Q: What does PET-OMAD-S (machine-learned potential) give for the (11-20) surface of Lu2Pt2BiSb (space group R3m) (6.9 Å film)?
A: The specific surface energy is 1.2 J m-2.

Q: What does r2SCAN+rVV10 give for the (110) face of cubic Zn$_2$AgAu (space group #225) (film 8.8 angstroms in thickness) (remark: doubtful: it includes the strain energy of another functional's geometry)?
A: The specific surface energy is 1.1 J m-2.

Q: What does r²SCAN give for the (11-20) surface of CSi3 (space group P3m1) (6.8 Å film)?
A: The specific surface energy is 0.9 J m-2.

Task: estimate the PET-OMAD-S (machine-learned potential) result for the (100) face of orthorhombic ordered Zr$_{0.5}$Ti$_{0.5}$Si (space group #31) (film 9.2 angstroms in thickness).
Answer: specific surface energy 2.0 J m-2

Q: What does SevenNet-0 (machine-learned potential) give for the (100) face of tetragonal NiPtCo (space group #129) (film 5.3 angstroms in thickness)?
A: The specific surface energy is 1.6 J m-2.

Q: What does PW91 give for the (10-10) face of hexagonal SrNaAs (space group #189) (film 20.2 angstroms in thickness) (remark: doubtful: it includes the strain energy of another functional's geometry)?
A: The specific surface energy is 0.7 J m-2.

Task: estimate the SevenNet-l3i5 (machine-learned potential) result for the (001) face of monoclinic cadmium metastannate (space group #12) (film 14.1 angstroms in thickness).
Answer: specific surface energy 0.8 J m-2

Task: estimate the r²SCAN result for the (010) face of monoclinic ordered GeS$_{0.2}$Te$_{0.8}$ (space group #8) (film 8.2 angstroms in thickness) (remark: doubtful: it includes the strain energy of another functional's geometry).
Answer: specific surface energy 0.2 J m-2

Task: estimate the PBE result for the (100) face of polar orthorhombic zirconium oxide (film 5.3 angstroms in thickness) (remark: doubtful: it includes the strain energy of another functional's geometry).
Answer: specific surface energy 1.1 J m-2
When ZrO2 (monoclinic, P21/c) is measured, the mean surface energy is 2.9 J/m² (surface enthalpy, hydrated surface, averaged over facets, calorimetry on nanoparticles).

Task: estimate the PET-MAD-S 1.6 (machine-learned potential) result for the (11-20) face of rhombohedral ordered Mg$_{0.8}$Cd$_{0.2}$Se (space group #160) (film 8.5 angstroms in thickness).
Answer: specific surface energy 0.5 J m-2

Q: What does PBEsol give for the (010) surface of SnPb2SiCGe3 (space group Amm2) (16.6 Å film)?
A: The specific surface energy is 0.8 J m-2.

Task: estimate the PBEsol result for the (010) face of orthorhombic Cu$_5$Ni (space group #65) (film 21.2 angstroms in thickness).
Answer: specific surface energy 1.8 J m-2

Task: estimate the PET-MAD-S 1.6+D3(BJ) (machine-learned potential) result for the (11-20) face of trigonal AlYN$_2$ (space group #156) (film 3.5 angstroms in thickness).
Answer: specific surface energy 1.2 J m-2

Task: estimate the LDA result for the (11-20) face of rhombohedral ordered Ge$_{0.5}$Si$_{0.5}$C (space group #160) (film 9.5 angstroms in thickness) (remark: doubtful: it includes the strain energy of another functional's geometry).
Answer: specific surface energy 2.2 J m-2

Q: What does PBEsol give for the (100) surface of In2GaAs2Sb (space group Imm2) (8.6 Å film)?
A: The specific surface energy is 0.5 J m-2.

Q: What does PBE give for the (100) face of monoclinic Pd$_3$Pt$_2$ (space group #12) (film 12.1 angstroms in thickness)?
A: The specific surface energy is 1.5 J m-2.